DFT results

Within r²SCAN, of the electrons alone, at long wavelengths, Li2CN2 (P63/mmc) is found to have a refractive index of 1.674 and a n_max − n_min of 0.442.
Cr3Tl2RbO12 (C2/m, #12) was studied in r²SCAN, of the electrons alone, at long wavelengths, where its refractive index equals 1.951 and its n_max − n_min equals 0.223.
Within r²SCAN, of the electrons alone, at long wavelengths, BeBaGeO4 (Cm, #8) is found to have a refractive index of 1.732 and a n_max − n_min of 0.028.
Within r²SCAN, of the electrons alone, at long wavelengths, ordered Cs0.2Li0.8Cl (Amm2, #38) is found to have a refractive index of 1.576 and a n_max − n_min of 0.004.
KHfF5 (P-1) was studied in r²SCAN, of the electrons alone, at long wavelengths, where its refractive index equals 1.448 and its n_max − n_min equals 0.025.
Within r²SCAN, of the electrons alone, at long wavelengths, Ba3B6O11F2 (P2_1, #4) is found to have a refractive index of 1.659 and a n_max − n_min of 0.048.
MgCaAsH (P3m1, #156) was studied in r²SCAN, of the electrons alone, at long wavelengths, where its refractive index equals 2.640 and its n_max − n_min equals 0.061.
Within r²SCAN, of the electrons alone, at long wavelengths, Mg2B24C (P-4n2, #118) is found to have a refractive index of 2.796 and a n_max − n_min of 0.037.
Bi2Te3 (R-3m, #166) was studied in PBE, of the electrons alone, where its refractive index equals 4.916 and its n_max − n_min equals 1.307. In the lab, it shows a refractive index of 9.2.
Within HSE06, of the electrons alone, at long wavelengths, Zr3Y2O9 (P1, #1) is found to have a refractive index of 2.051 and a n_max − n_min of 0.027.
Within r²SCAN, of the electrons alone, Zn3NaK2P3 (P-62m, #189) is found to have a refractive index of 2.665 and a n_max − n_min of 0.893.
Ti2O3S (C2, #5) was studied in r²SCAN, of the electrons alone, at long wavelengths, where its refractive index equals 2.669 and its n_max − n_min equals 0.666.